Calculated properties

compound & symmetry & system & theory & remark & electron affinity [eV] & observed \\
\hline
orthorhombic tridymite (silicon dioxide) & C222$_{1}$ & (110) facet, t$_{film}$ = 13.2 Å & PBE & - & 4.9 & SiO2 (phase not stated): electron affinity 0.9 eV \\
InGaSSe & R3m & 2D sheet, layer count 2 & optB86b-vdW & doubtful & 4.3 & - \\
SnPtS$_{4}$ & - & 2D sheet & HSE06 & - & 4.6 & - \\
LiGaTe2 & R3m & (11-20) surface, 8.7 Å film & PBEsol & - & 4.2 & - \\
MgSnAs$_{2}$ & R3m & (11$\bar{2}$0) facet, t$_{film}$ = 4.3 Å & PBEsol & - & 4.2 & - \\
β-cuprous chloride & - & (11$\bar{2}$0) facet, t$_{film}$ = 9.3 Å & PBEsol & - & 4.0 & - \\
Al$_{3}$PAsSb & Cm & (010) facet, t$_{film}$ = 8.2 Å & revPBE & - & 4.0 & - \\
In$_{2}$SeS & R3m & 2D sheet, layer count 3 & rVV10 & doubtful & 5.3 & - \\